Simulation summary

Mg2Cd3HgTe6 (P-4m2), In substituting for Mg, 1 in 8
functional: r2SCAN
lattice constant a: 4.658 Å
lattice constant c: 19.46 Å
mean distance from the doped site to its 4 nearest neighbours: 2.895 Å
change in volume per atom: 1.036 %

orthorhombic NbMoSi (Pnma, No. 62)
functional: r2SCAN
lattice constant a: 6.802 Å
lattice constant b: 3.386 Å
lattice constant c: 8.065 Å

tetragonal HfZr4CN4 (I4mm, No. 107), O_N (site 2 of 4), 1 in 20
functional: r2SCAN
lattice constant a: 3.251 Å
lattice constant c: 23.03 Å
mean distance from the doped site to its 6 nearest neighbours: 2.368 Å
change in volume per atom: 0.021 %

Li2BaCd2Si2 (C2/m)
functional: PBEsol
lattice constant a: 7.774 Å
lattice constant b: 4.476 Å
lattice constant c: 9.010 Å
density: 4.776 g/cm³
mean distance to the nearest neighbour: 2.762 Å
mean distance from Si to its 10 nearest neighbours: 2.977 Å

monoclinic In7NP6 (Cm, No. 8), Sn_P (site 3 of 3), 1 in 12
functional: r2SCAN
lattice constant a: 7.127 Å
lattice constant b: 29.03 Å
lattice constant c: 4.057 Å
mean distance from the doped site to its 4 nearest neighbours: 2.774 Å
change in volume per atom: 2.366 %

D022 NbPd3 (I4/mmm), Pt substituting for Pd (site 1 of 2), 1 in 27
functional: r2SCAN
lattice constant a: 3.899 Å
lattice constant c: 8.041 Å
mean distance from the doped site to its 12 nearest neighbours: 2.788 Å
change in volume per atom: 0.110 %

orthorhombic CdS (Pmmn, No. 59), Cl_S (site 1 of 2), 1 in 12
functional: r2SCAN
lattice constant a: 4.218 Å
lattice constant b: 13.06 Å
lattice constant c: 6.203 Å
mean distance from the doped site to its 4 nearest neighbours: 2.735 Å
change in volume per atom: 2.769 %

CuSiO3 (Pmma), Al substituting for Si, 25% Al
functional: r2SCAN+rVV10
remark: not the ground state
lattice constant a: 8.337 Å
lattice constant b: 2.846 Å
lattice constant c: 4.661 Å
mean distance from the doped site to its 4 nearest neighbours: 1.750 Å
change in volume per atom: -1.278 %

hexagonal Sc2Ni3Zn (P6_3/mmc, No. 194), Ti_Sc, 1 in 12
functional: r2SCAN
lattice constant a: 4.980 Å
lattice constant c: 7.791 Å
mean distance from the doped site to its 16 nearest neighbours: 2.885 Å
change in volume per atom: -0.725 %

VCr2AlB4 (Pmmm)
functional: r2SCAN
lattice constant a: 2.936 Å
lattice constant b: 2.942 Å
lattice constant c: 8.068 Å

trigonal RhCoNiAl3 (P3m1, No. 156)
functional: PBEsol
lattice constant a: 4.092 Å
lattice constant c: 5.027 Å

MgGeP2 (I-42d), Ta substituting for Mg, 25% Ta
functional: r2SCAN
lattice constant a: 5.694 Å
lattice constant c: 10.92 Å
mean distance from the doped site to its 4 nearest neighbours: 2.399 Å
change in volume per atom: 0.317 %

tetragonal SrPd2GeP (I4mm, No. 107), Li_Pd, 1 in 10
functional: r2SCAN
lattice constant a: 4.306 Å
lattice constant c: 10.09 Å
mean distance from the doped site to its 4 nearest neighbours: 2.574 Å
change in volume per atom: -0.018 %

rhombohedral B4PAs2Sb (R3m, No. 160), C_B (next to 4 As), 1 in 16
functional: r2SCAN
lattice constant a: 3.424 Å
lattice constant c: 33.49 Å
mean distance from the doped site to its 4 nearest neighbours: 2.092 Å
change in volume per atom: -0.581 %

rhombohedral Zn2CrAl3O8 (R-3m, No. 166)
functional: r2SCAN
lattice constant a: 5.728 Å
lattice constant c: 14.25 Å

diamond-cubic Ge, Bi_Ge, 1 in 32
functional: r2SCAN
lattice constant a: 5.734 Å
mean distance from the doped site to its 4 nearest neighbours: 2.722 Å
change in volume per atom: 3.137 %